Computed values

WC run on InNa5S4 (P21/m), -0.75% biaxial strain in the (010) plane finished: theoretical min. direct gap = 2.021 eV